formula & symmetry & experimental value & functional & remark & result \\
\hline
Y$_6$CoCl$_{10}$ & P-1, #2 & - & r²SCAN+rVV10 & - & volume 27 Å³ per atom \\
V5Cr & Cmmm & - & DFT-r2SCAN & - & free-carrier plasma energy without interband screening 6.18 eV; lowest unscreened intraband plasma energy over electric-field directions 5.48 eV; lowest-energy plasmon 10.33 eV; solar absorptance of an opaque sample 36 %; visible light transmittance of a 10 nm film 17 %; hyperbolic bandwidth 0.00 eV \\
monoclinic Tl₂RuCl₄F₂ & C2/m, #12 & - & r²SCAN+rVV10 & - & net magnetic moment μ 0.0 μ_B/atom \\
Pd8Sb3 & R-3c & - & DFT-r2SCAN & - & density of states at the Fermi energy including spin-orbit interaction 0.35 per eV per atom \\
MgPdAu$_6$ & Fmmm, #69 & - & DFT-r2SCAN & - & calculated band-gap energy 0.0 eV \\
Pd$_6$Cu$_5$Al & Cmmm, #65 & - & DFT-r2SCAN & - & interband part of Im ε(ω) at a photon energy of 0.5 eV 25; interband part of Im ε(ω) at a photon energy of 0.75 eV 22; interband part of Im ε(ω) at a photon energy of 1 eV 33; interband part of Im ε(ω) at a photon energy of 1.25 eV 33; interband part of Im ε(ω) at a photon energy of 1.5 eV 30; interband part of Im ε(ω) at a photon energy of 2 eV 18 \\
α-germanium & - & electron mass = 0.082 m_e (light electrons (smaller of two masses)) & DFT-r2SCAN & - & electron effective mass m* 0.09 m_e \\
B-tantala & - & - & DFT-r2SCAN & - & ⟨q$_{Bader}$⟩(Ta) 3.05 e; ⟨q$_{Bader}$⟩(O) -1.22 e \\
Zn2Ga3Al & Cmmm & - & DFT-r2SCAN & - & ⟨q$_{Bader}$⟩(Zn) -0.21 e; ⟨q$_{Bader}$⟩(Ga) -0.11 e; ⟨q$_{Bader}$⟩(Al) 0.75 e \\
FeP3O9 & Cc & - & r²SCAN+U & - & elastic constant C$_{46}$ 0.8 GPa \\
Y$_5$TeSe$_5$ & C2/m, #12 & - & r²SCAN+rVV10 & - & reflectance trough wavelength 580 nm; reflectance R(λ$_{dip}$) 7 % \\
Nb$_5$CrMn$_4$ & P4/mmm, #123 & - & DFT-r2SCAN & metallic, and in good metals electrons carry most of the heat & K/μ 2.23; v$_l$ 6.40 km s⁻¹; speed of sound (transverse waves) 3.39 km s⁻¹; Debye velocity 3.79 km s⁻¹; Θ$_D$ 464 K; minimum lattice thermal conductivity κ$_{min}$ 1.2 W/(m·K) \\